Computed values

## CsS2Sc [C2/c]
DFT-LDA results
conduction-band effective mass: 1.40 m_e

## CSiSn2 [P3m1], uniaxial ε_[0001] = +2%, ε_⊥ = 0
r2SCAN meta-GGA results
remark: doubtful
avg. Fermi velocity v_F: 3.549 10⁵ m/s

## Nb2Pb [I4/mmm]
PBEsol+SOC results
density of states within about 0.2 eV of the Fermi energy: 0.478 states/eV per atom
avg. Fermi velocity v_F: 4.275 10⁵ m/s

## AgCoP [P4/nmm]
r2SCAN meta-GGA results
computed VBM–CBM gap: 0.00 eV